Calculated properties

one Ti interstitial in organosilicate glass (SiCOH) with one CH3 per Si (charge +1, mean over cells' lowest sites) was studied in r2SCAN (remark: this method missed its lab check; the glass is a bond-switching model), where its nearest-neighbor distance of Ti equals 1.72 Å.